Calculated properties

With PBEsol on r2SCAN+rVV10 geometries, we obtain for a free-standing (011) film of 8 cation layers cut from polar orthorhombic (Pca21) HfO2 (polar axis c, with 1 HF taken up on each face per 37 Å² cell) (remark: not checked against measurements; it may have no barrier to the lower form; sensitive to the arrangement of H; only metastable) a vacuum level step across the film (positive-polarization side minus negative-polarization side) of -2.07 eV.
With LC-ωPBE-D3(BJ)/SMD//B3LYP-D4 with no outer waters and a literature proton hydration energy, we obtain for the aqueous equilibrium [MnF(H2O)5]²⁺ ⇌ [MnF(OH)(H2O)4]⁺ + H⁺ (remark: the same calculation in ωB97M-V/SMD missed its lab check; the method's mean absolute error on like measurements is 4.1 log units) an acidity constant pK_a at 25 °C of -4.4.
Calculations on Si–Ge bond cleavage in SiH2F-GeH3 (a cluster model of SiGe) by F⁻ in aqueous solution (3 further explicit waters, etchant at 1 mol/L, associative path) with B3LYP-D4/C-PCM (remark: this method missed its lab check; ωB97M-V's barriers for Ge and SiGe are far above those from measured etch rates) yield a Gibbs free energy at 25 °C of the upper point relative to the lower point (points taken from the ωB97M-V barrier) of 60.4 kJ mol⁻¹.
With ωB97X-D3(BJ), we obtain for the transition state of the gas-phase reaction HfCpCl3 + cyclo[OSiH2OSiH2OSiH2] → Hf(OSiH2OSiH2OSiH2Cl)CpCl2 (singlet path; second reactant: a molecular model of a siloxane ring of three Si; surface modeled: silica) an abs(ν_imag) of 101 cm-1 and a Hirshfeld partial charge summed over the first reactant's atoms of 0.14 e.
Calculations on a substitutional Cu impurity in c-Si (charge -2, spin 1/2, about Cs symmetry, nucleus: Si with 4 Si at 2.36 to 2.37 Å, 5.72 Å from the atom with the most spin, mean of 2 alike) with PBEsol on HSE06 geometries (remark: the isotropic part lacks core polarization) yield an isotropic ²⁹Si hyperfine parameter A_iso of -23.7 MHz and a ²⁹Si anisotropic HFCC A_aniso (A∥ = A_iso + 2A_aniso) of -3.86 MHz.
With r2SCAN-D4//ωB97X-D3(BJ), we obtain for the gas-phase ion-pair formation e⁻ + TiCl(OH) → TiCl⁺ + OH⁻ + e⁻ (remark: not checked against measurements) a reaction threshold energy from thermochemistry at 0 K of 10.74 eV.
With rev-vdW-DF2, we obtain for N2 adsorbed on the Si-terminated C54 TiSi2(111) surface a shortest N–Ti bond length between adsorbate and surface of 2.16 Å and a nitrogen–nitrogen bond length in the adsorbate of 1.12 Å.
Calculations on the ZnH + H channel of gas-phase ZnH2 dissociation with r2SCAN-D4//ωB97X-D3(BJ) (remark: not checked against measurements) yield a 0 K bond dissociation energy of 3.27 eV.
With HSE06 on r2SCAN geometries, we obtain for a Ga atom (bonded to 5 O; 3.31 Å from the defect) at an O vacancy holding one H (charge +1; as H on metal; the missing O was bonded to 1 In, 1 Ga and 2 Zn; nearest metals Zn at 1.8 Å, In at 2.2 Å, Zn at 2.3 Å, Zn at 3.0 Å and Ga at 3.1 Å) in amorphous InGaZnO4 quenched at 3 K/ps (remark: such values missed their lab check; a learned potential made the glass) a ⁷¹Ga QCC (C_Q) of 7.9 MHz.
With binary-encounter-Bethe (BEB) theory on Hartree-Fock orbitals with an ωB97M-V threshold, we obtain for gaseous Ti(OEt)2 (name: diethoxotitanium) (remark: not checked against measurements; Hartree-Fock's electronic state may differ from DFT's) a k_ion (Maxwellian electrons, k_BT = 2 eV) of 7.3e-16 m³/s, a k_ion (Maxwellian electrons, k_BT = 3 eV) of 4.1e-15 m³/s, a k_ion (Maxwellian electrons, k_BT = 5 eV) of 2.3e-14 m³/s and a k_ion (Maxwellian electrons, k_BT = 10 eV) of 1.2e-13 m³/s.
Calculations on an O atom (bonded to 1 Ga and 2 Zn at 1.81 to 2.05 Å) in a-InGaZnO (In:Ga:Zn = 1:1:2) (defect-free, quenched sample 3) with DFT-r2SCAN (remark: such values missed their lab check; a learned potential made the glass) yield a NQCC C_Q for ¹⁷O of -3.35 MHz and an asymmetry η_Q of the quadrupole coupling tensor of 0.58.
With scalar-relativistic r2SCAN, we obtain for an isolated Sb⁰–Hg⁰ atom pair (lowest electronic state found, positive if the Hg end is positive) a μ(R = 0.9 Å) of 1.60 D, a μ(R = 1 Å) of -2.19 D, a μ(R = 1.1 Å) of -0.90 D, a μ(R = 1.2 Å) of -0.29 D, a μ(R = 1.3 Å) of -0.15 D and a μ(R = 1.4 Å) of 0.36 D.
With r2SCAN+rVV10, we obtain for the rutile phase of TiO2 ((100) film at +1% biaxial strain, space group C2/m, the ideal rutile cell's axes) (remark: not checked against measurements; functionals disagree on whether it's polar; its symmetry isn't settled; undoped rutile TiO2 comes out much too soft) an ionic polarisation using formal charges of 0.0 μC cm⁻².
Calculations on the reaction aniline → NHPh* + H* (by N-H scission) on bare (111) face of rhodium (0.99 nm² cell, gas at 10 Pa) with transition-state theory on r2SCAN+rVV10 (remark: this method missed its lab check on sticking probabilities; r2SCAN+rVV10's magnetism here may be an artefact) yield an Arrhenius activation energy referenced to the adsorbed state at 250 °C of 0.89 eV, a log10 of the prefactor of the reaction from the adsorbed state in s⁻¹ at 250 °C of 13.7, a log10[k(250 °C)/s⁻¹] for the adsorbed precursor state reacting of 5.1, a log10 k_r (reverse reaction, k_r in s⁻¹) at 250 °C of 6.0 and a log10 of the reactive sticking probability at 250 °C of 0.0.
Calculations on the aqueous-phase reaction between Si(NH2)3(CH2SiH3) and H2O forming SiH3(CH3) and Si(OH)(NH2)3 (undissociated molecules at 1 mol/L in pure water, no explicit solvent) with ωB97M-V/C-PCM//B3LYP-D4 (remark: checked against only a few measurements) yield a reaction free energy at 25 °C of -106.7 kJ mol⁻¹.
Calculations on the reaction Si2H6* → SiH3SiH2* + H* on Mo(110) precovered with 1.7 (CH3)3CN per nm² (1.75 nm² cell) with harmonic transition-state theory on optB88-vdW//rev-vdW-DF2 (remark: the same calculation in rev-vdW-DF2 missed its lab check on clean surfaces' barriers; an adsorbed state may be short-lived; only a state on top of the layer, and a chemisorbed one may have been missed; it may split as it lands; the saddle is mainly another motion than the bond's breaking) yield a 200 °C forward rate constant, log10(k/s⁻¹) of 11.1, a 300 °C forward rate constant, log10(k/s⁻¹) of 11.2 and a 400 °C forward rate constant, log10(k/s⁻¹) of 11.2.
With transition-state theory on HSE06-D3(BJ)//r2SCAN+rVV10, we obtain for the reaction O-H* + Hf(OtBu)4 → O-Hf(OtBu)3* + tBuOH (Hf(OtBu)4 = tetrakis(tert-butoxo)hafnium) at a full inhibitor layer of trimethoxy(propyl)silane (bound by Si(nPr)(OMe)3 + H* → SiC5H13O2* + CH4O; 2.8 per nm²), less one molecule per cell, on amorphous SiO2 with 4.1 OH per nm² (1.45 nm² cell, gas at 10 Pa) (remark: not checked against measurements; one patch of a glass that a learned potential made; the slab has a lower form; with estimated vibrations) a log10 k_r (reverse reaction, k_r in s⁻¹) at 250 °C of 10.8 and a log10 of the reactive sticking probability at 250 °C of -21.4.
Calculations on the reaction ZnH* + F* + H2(g) → ZnH2* + HF(g) at a top Zn atom (originally bonded to 4 F and 1 O) on fluorinated hexagonal wurtzite (P6_3mc) ZnO(10-10) with 11.9 F/nm² (1.34 nm² cell) with ωB97M-V//r2SCAN+rVV10 (remark: not checked against measurements; a state may be metastable; the surface is metastable, as it has a lower form) yield a ΔE_uptake of the ligand of 0.67 eV.
Calculations on a Zr atom (bonded to 7 O at 2.01 to 2.79 Å and 1 N at 2.64 Å; 2.7 Å into the monoclinic ZrO2(010) from the electrode's outer plane) in a stack of m-phase ZrO2(010) film between TiN(001) contacts with LAK ΔSCF on r2SCAN geometries (remark: atoms' shifts narrowly missed their lab check; one small model of the interface; the stack has a lower, rebuilt form; the stack's own moments are left out; a final state screened by an electron from the metal, up to 1 eV under the poorly screened one; the oxide's binding energies are probably too high) yield a Fermi-referenced Zr 3d binding energy of the solid minus the vacuum-referenced value for ZrF4 gas of -8.48 eV.
With LAK on r2SCAN geometries, we obtain for an O atom (bonded to 4 In; 3.26 Å from the defect) at interstitial H (charge +1; as a hydroxyl; nearest metals In at 2.5 Å, In at 2.5 Å, In at 2.6 Å, In at 2.7 Å and In at 2.8 Å) in amorphous form of In2O3 (remark: such values missed their lab check; a learned potential made the glass) a NQCC C_Q for ¹⁷O of 1.89 MHz.
With r2SCAN+rVV10, we obtain for the removal of one surface atom as AlF3(g) on AlN(10-10), with one NH2 on each top Al and one H on each top N, after adsorbing 4.3 HF per nm² (0.93 nm² cell) (remark: not checked against measurements; an upper bound) an energy of removal at the most favourable site found, using surface ligands where any are needed of 8.58 eV.
With PBEsol + Boltzmann transport with a constant mean free path, we obtain for Sc5Ge3 in No. 193 (r2SCAN structure) (remark: not checked against measurements) a transverse Lorentz-force magnetoresistance Δρ/ρ (mean over three axes, B × MFP = 100 T nm) of 2.1 %, a transverse Lorentz-force magnetoresistance Δρ/ρ (mean over three axes, B × MFP = 1000 T nm) of 47 %, a longitudinal orbital MR (three-axis average, field × mean free path = 100 T nm) of 0.82 % and a longitudinal orbital MR (three-axis average, field × mean free path = 1000 T nm) of 15 %.
With DFT (LDA), we obtain for zinc blende Al0.83Sc0.17N doped with 16.7% In on the cation sites (stress-free, one quasi-random Al32Sc8In8N48 cell) (remark: not checked against measurements) an a lattice parameter of 4.514 Å.
Calculations on BAs in No. 216 (in shear on (111) along [-1-12], other stresses relaxed) with HSE06 on r2SCAN geometries (remark: the same calculation in r2SCAN missed its lab check; a rough estimate, from a coarse k-mesh) yield an ideal shear strength (estimated at the r2SCAN peak strain) of 33.4 GPa.